Simulation summary

At the HSE06-D3(BJ)//r2SCAN+rVV10 with a ωB97M-V cluster correction level, the reaction AsH3(g) + Cl* → AsH2* + HCl(g) (exchange with a surface group; the two bonds swap partners) at a surface Ge atom next to Si on Cl-covered Si(001)-2×1 (2.36 nm² cell) (remark: not checked against measurements) shows an activation barrier (from the adsorbed state) of 0.95 eV, a transition-state energy (relative to the separated reactants) of 0.77 eV and a reverse barrier (from the adsorbed products) of 0.68 eV. According to RPBE//r2SCAN+rVV10, the reaction SiCl4 → SiCl3* + Cl* (dissociative adsorption) on bare Si(100), with buckled dimers (p(2×2)) (1.18 nm² cell) (remark: r2SCAN+rVV10 missed its lab check on barriers) has an activation barrier (from the adsorbed state) of 0.49 eV, a transition-state energy (relative to the separated reactants) of 0.73 eV, a reverse barrier of 2.03 eV and an overall barrier (largest rise from any state to a later one) of 0.73 eV. At the HSE06-D3(BJ)//r2SCAN+rVV10 level, the etch step (*O)2SiF2 + CH3F(g) → (*O)SiF3 + *OCH3 (CH3F breaking the Si-O back bond) on a-SiO2 with F at an areal density of 4.1 × 10¹⁴ cm⁻² (at the silicon atom that originally has 1.56 and 1.58 Å Si-F bonds and 1.60 and 1.61 Å Si-O bonds, losing the 1.61 Å bond, 1.45 nm² per cell) (remark: r2SCAN+rVV10 missed its lab check on barriers; one patch of a glass that a learned potential made; one site of one small amorphous model; the surface is metastable, as it has a lower form) shows an activation barrier (from the adsorbed state) of 2.62 eV, a transition-state energy (relative to the separated reactants) of 2.33 eV, a reverse barrier of 2.58 eV and an overall barrier (largest rise from any state to a later one) of 2.62 eV. At the HSE06-D3(BJ)//r2SCAN+rVV10 level, the reaction [CHO2]* + Ru(EtCp)2 → EtCp* + [CHO2]Ru(EtCp) (Ru(EtCp)2 = bis(ethylcyclopentadienyl)ruthenium) at a full inhibitor layer of HCOOH (bound by HCOOH + NH2* → CHO2* + NH3; 4.3 per nm²), less one molecule per cell, on amorphous Si3N4 film surface with NH2 and NH site densities of 4.3 and 4.3 nm⁻², respectively (1.16 nm² periodic slab model) (remark: not checked against measurements; a higher saddle may lie on the way; crowded by its periodic images; from a constrained structure, not a true saddle; its edge-sharing tetrahedra may be unusually reactive; one patch of a glass that a learned potential made; the slab has a lower form) shows an activation barrier (from the adsorbed state) of 4.45 eV.